Q: What does DFT (PBEsol) give for the band of the Si-O stretch of OH bonded to Si (mixed with the bend of OH bonded to Si; motion of the slab's own bonds; 6 modes per cell) at the reacting site before the step O-H* + SiMe3(NC4H8) → O-SiMe2(NC4H8)* + CH4 on hydroxylated (101) face of α-cristobalite SiO2 with 4.9 OH nm⁻² present as single silanols (slab model with a cell area of 1.6 nm²) (remark: not checked against measurements; rough, from few k-points)?
A: The IIR per cell (in-plane, x + y) is 740 km/mol.

Task: estimate the r2SCAN+rVV10 result for the band of the Si-H stretch of SiH3 bonded to Ge (one mode per cell) at the reacting site after the step Si2H6(g) → SiH3* + SiH3* (at two bonded surface atoms (bare Si and bare Ge)) on otherwise H-covered Si(110) (1.3 nm² cell) (remark: not checked against measurements; the product may have lower forms).
Answer: IIR per cell (E ⊥ surface) 0.0 km/mol

Q: What does DFT (PBEsol) give for the band of the O-H stretch of hydrogen-bonded OH bonded to Ga (one mode per cell) at the reacting site before the step O-ZrCl3* + H2O → O-ZrCl2(OH)* + HCl (earlier: ZrCl4 binds at O-H and loses Cl as HCl) on amorphous InGaZnO4 with 6.9 OH per nm² (1.2 nm² cell) (remark: not checked against measurements; one small patch, and a learned potential made the glass; other bonds also changed, which the equation doesn't show; rough, from few k-points)?
A: The IIR per cell (in-plane, x + y) is 650 km/mol.

Q: What does DFT (PBEsol) give for the band of the symmetric Hf-N stretch of N bonded to two C and Hf (mixed with the rock of CH3 bonded to N; symmetric N-C stretch of CH3 bonded to N; one mode per cell) at the reacting site after the step O-H* + Hf(NMe2)4 → O-Hf(NMe2)3* + HNMe2 on β-phase Si3N4 (0001) surface with areal densities of 6.0 OH/nm² and 6.0 NH/nm² (slab model with a cell area of 1.5 nm²) (remark: not checked against measurements; the product may have lower forms; less sure, as it couples to atoms that were held)?
A: The IIR per cell (E ⊥ surface) is 3.3 km/mol.